Crystal & Space group & Method & Theoretical band gap [eV] & expt. \\
\hline
SrBeSiO4 & No. 82 & DFT-HSE06 & 7.0 & - \\
ThNI & P4/nmm & an optimally tuned hybrid with spin-orbit coupling & 3.5 & - \\
BaSrHfGeO6 & No. 216 & DFT-HSE06 & 6.2 & - \\
bismuth iodide & No. 12 & DFT-HSE06 & 2.5 & BiI3 (R-3): band gap 1.7 eV (direct) \\
Li2BaSiS4 & I-42m & DFT-HSE06 & 3.7 & - \\
manganese trichloride & No. 9 & r²SCAN+U & 0.7 & - \\
Na2ZrTeO6 & No. 148 & DFT-HSE06 & 4.6 & - \\
ThGaGe & No. 187 & DFT-PBEsol & 0.0 & - \\
Na2Si(O2)3 & P321 & DFT-HSE06 & 4.3 & - \\
Na4MgW3O12 & No. 9 & r²SCAN+rVV10 & 5.0 & - \\
LaSeBr & Pca21 & DFT-HSE06 & 3.1 & - \\
Na3RhF6 & No. 225 & DFT-HSE06 & 4.6 & - \\